crystal & symmetry & theory & remark & result \\
\hline
SrLaSi3 & Cmcm & PET-MAD-S 1.6 (machine-learned potential) & - & shear modulus (Hill average) 34.75 GPa; Young's modulus (Hill average) 86.56 GPa; Poisson's ratio (Hill average) 0.246; longitudinal speed of sound in a polycrystal 4.867 km/s; transverse speed of sound in a polycrystal 2.826 km/s; elastic Debye temperature 324.9 K \\
trigonal CsPbInCl$_6$ & P312, no. 149 & PET-OMat-S (machine-learned potential) & - & shear modulus (Hill average) 3.92 GPa; Young's modulus (Hill average) 10.58 GPa; elastic constant C11 22.45 GPa; elastic constant C12 15.22 GPa; elastic constant C13 7.99 GPa; elastic constant C33 11.14 GPa \\
orthorhombic V$_4$Co$_2$Ni$_3$ & Fmm2, no. 42 & PET-OMat-S (machine-learned potential) & - & shear modulus (Hill average) 64.67 GPa; Young's modulus (Hill average) 175.7 GPa; highest zone-centre vibration of the computed cell 309.5 cm⁻¹; energy of mixing from V4Co5 and V4Ni5 in the I4/mmm structure 6.225 meV/atom; Poisson's ratio (Hill average) 0.358; longitudinal speed of sound in a polycrystal 6.104 km/s \\
Ti3VAl2C2 & P-3m1 & PET-MAD-S 1.6 (machine-learned potential) & - & shear modulus (Hill average) 117.9 GPa; Young's modulus (Hill average) 274.8 GPa; elastic constant C11 290.3 GPa; elastic constant C12 49.21 GPa; elastic constant C13 70.77 GPa; elastic constant C33 268.4 GPa \\
cubic TiRhAs & F$\bar{4}$3m, no. 216 & HSE06 & - & shear modulus (Hill average) 65.82 GPa; Young's modulus (Hill average) 176.1 GPa; elastic constant C11 242.1 GPa; elastic constant C12 149.9 GPa; elastic constant C44 83.57 GPa; Poisson's ratio (Hill average) 0.338 \\
tetragonal ZnLaSn & I4/mmm, no. 139 & HSE06 & - & shear modulus (Hill average) 35.16 GPa; Young's modulus (Hill average) 87.79 GPa; Poisson's ratio (Hill average) 0.248; longitudinal speed of sound in a polycrystal 3.948 km/s; transverse speed of sound in a polycrystal 2.284 km/s; elastic Debye temperature 253.1 K \\
triclinic LaNiCu$_2$ & P$\bar{1}$, no. 2 & MACE-MPA-0 (machine-learned potential) & doubtful: it relaxed to a cell whose proportions differ from the given one's by over 8% & shear modulus (Hill average) 21.11 GPa; Young's modulus (Hill average) 57.74 GPa; Poisson's ratio (Hill average) 0.367; longitudinal speed of sound in a polycrystal 3.628 km/s; transverse speed of sound in a polycrystal 1.661 km/s; elastic Debye temperature 214.2 K \\
monoclinic Sr$_2$IrIn$_2$ & C2/m, no. 12 & MACE-MPA-0 (machine-learned potential) & - & shear modulus (Hill average) 15.13 GPa; Young's modulus (Hill average) 40.01 GPa; highest zone-centre vibration of the computed cell 143.1 cm⁻¹; Poisson's ratio (Hill average) 0.322; longitudinal speed of sound in a polycrystal 2.929 km/s; transverse speed of sound in a polycrystal 1.499 km/s \\
monoclinic PbMn$_2$I$_6$ & C2/m, no. 12 & SevenNet-l3i5+D3(BJ) (machine-learned potential) & - & shear modulus (Hill average) 7.57 GPa; Young's modulus (Hill average) 19.81 GPa; Poisson's ratio (Hill average) 0.309 \\
Hf2TiGe2 & C2/m & MACE-MPA-0 (machine-learned potential) & - & shear modulus (Hill average) 63.76 GPa; Young's modulus (Hill average) 165.4 GPa; highest zone-centre vibration of the computed cell 294.9 cm⁻¹; Poisson's ratio (Hill average) 0.297; longitudinal speed of sound in a polycrystal 4.685 km/s; transverse speed of sound in a polycrystal 2.517 km/s \\
tetragonal NbCu$_2$Zn$_3$ & P4/mmm, no. 123 & MACE-MPA-0 (machine-learned potential) & doubtful: it relaxed to a cell whose proportions differ from the given one's by over 8% & shear modulus (Hill average) 51.57 GPa; Young's modulus (Hill average) 137.0 GPa; elastic constant C11 188.7 GPa; elastic constant C12 105.3 GPa; elastic constant C13 119.6 GPa; elastic constant C33 142.1 GPa \\
cubic Sr$_2$TiSnO$_6$ & Fm$\bar{3}$m, no. 225 & HSE06 & - & shear modulus (Hill average) 107.2 GPa; Young's modulus (Hill average) 268.1 GPa; Poisson's ratio (Hill average) 0.250; longitudinal speed of sound in a polycrystal 7.468 km/s; transverse speed of sound in a polycrystal 4.310 km/s; elastic Debye temperature 612.3 K \\
orthorhombic TiCo$_3$Ni$_5$ & Imm2, no. 44 & EAM (force field) & - & shear modulus (Hill average) 68.00 GPa; Young's modulus (Hill average) 179.3 GPa; highest zone-centre vibration of the computed cell 318.7 cm⁻¹; energy of mixing from TiNi8 and TiCo8 in the I4/mmm structure 1.564 meV/atom; Poisson's ratio (Hill average) 0.319; longitudinal speed of sound in a polycrystal 5.563 km/s \\
hexagonal Au$_5$Al & P$\bar{6}$2m, no. 189 & EAM (force field) & - & shear modulus (Hill average) 26.59 GPa; Young's modulus (Hill average) 75.12 GPa; elastic constant C11 186.5 GPa; elastic constant C12 132.9 GPa; elastic constant C13 111.1 GPa; elastic constant C33 204.5 GPa \\
La2Zn3Ga2 & C2/m & SevenNet-0 (machine-learned potential) & - & shear modulus (Hill average) 16.25 GPa; Young's modulus (Hill average) 44.74 GPa; Poisson's ratio (Hill average) 0.377; longitudinal speed of sound in a polycrystal 3.512 km/s; transverse speed of sound in a polycrystal 1.561 km/s; elastic Debye temperature 187.7 K \\
orthorhombic Cd$_5$Se$_2$STe$_2$ & Imm2, no. 44 & SevenNet-l3i5+D3(BJ) (machine-learned potential) & - & shear modulus (Hill average) 12.07 GPa; Young's modulus (Hill average) 33.27 GPa; highest zone-centre vibration of the computed cell 251.4 cm⁻¹; energy of mixing from Cd5S3Te2 and Cd5Se3Te2 in the Imm2 structure 0.399 meV/atom; Poisson's ratio (Hill average) 0.378; longitudinal speed of sound in a polycrystal 3.331 km/s \\